Crystal, Symmetry, System, Method, Average DOS within approximately ±0.2 eV of the Fermi level [states/eV per atom]
BaNi2As2, I4/mmm, using the BaRu2As2 cell parameters, optB86b-vdW, 0.783